crystal & space group & system & method & remark & ε(+1/0) − Ev [eV] & donor ionization energy (+1/0) [eV] \\
\hline
Cu2MgTiS4 & I-42m & Mg on Cu's site & HSE06 & further charges may be stable & 1.45 & 0.49 \\
tetragonal TaSmNaKO5 & P4/nmm, tetragonal & Ba_K & DD-RSH-CAM & further charges may be stable; 4f levels left out & 6.09 & 0.82 \\